InGa3P2As2 [R3m] | HSE06 hybrid DFT | lowest optical-branch frequency at the BZ center (negative for an imaginary mode): 46.39 1/cm
CaMg2Al2 [No. 139] | PET-OMat-S (machine-learned potential) | mean atomic volume: 24.2 Å^3/atom
Ti4CO [No. 10] | HSE06 hybrid DFT | lowest optical-branch frequency at the BZ center (negative for an imaginary mode): 178.3 1/cm
MoCuAl [No. 74] | BEEF-vdW | mean atomic volume: 13.9 Å^3/atom
Ca4Pt [No. 221] | HISS (remark: without LO-TO splitting) | top zone-centre optical mode: 206 1/cm
MgZnTe2 [No. 26], biaxial ε∥ = -1.2%, (100) plane | r2SCAN meta-GGA | εs: 8.7
ZrTiGe [P-62m] | r2SCAN meta-GGA | ΔHf: -0.83 eV/atom
CdHgZn2S4 [No. 8], +0.75% strain applied along the [010] axis | MACE-MPA-0+D3(BJ) (machine-learned potential) | elastic strain energy: 0.230 meV/atom | σ_uniaxial (tensile > 0): 0.435 GPa
AgInSn [No. 107] | PBEsol+SOC (remark: doubtful: it includes the strain energy of another functional's geometry) | ΔHf: 0.02 eV/atom
TlMgAlI2Br4 [No. 5] | MS2 | computed bandgap energy: 3.40 eV
YTaAs [No. 139] | HSE06 hybrid DFT (remark: without LO-TO splitting) | top zone-centre optical mode: 223 1/cm
HfTi2Li3 [No. 123] | PET-OMat-S (machine-learned potential) | incompressibility: 54 GPa
Sr2SiO4 [No. 70] | AM05 | mean atomic volume: 15.2 Å^3/atom
Ag4AuSn [No. 5], -2.4% strain applied along the [001] axis | r2SCAN meta-GGA | a: 8.901 Å | unit-cell edge length b: 5.134 Å | cell length c: 5.518 Å | density: 11.38 g/cm³ | avg. NN distance rNN: 2.884 Å | shortest Ag–X distance (X in the first shell): 2.882 Å
Mg3Hg2Te5 [R3m] | HSE06 hybrid DFT | mean atomic volume: 34.4 Å^3/atom
Na2YBiTeSe3 [No. 6] | GGA-PBEsol | mean electronic dielectric constant ε∞: 8.478 | zero-frequency electronic refractive index (directional average): 2.912